[PBE+D3(BJ)] MgBr₂, two-dimensional crystal: average electron effective mass = 0.52 m_e
[GGA-PBE] RbKMg2F6 in Fm-3m: average electron effective mass = 0.50 m_e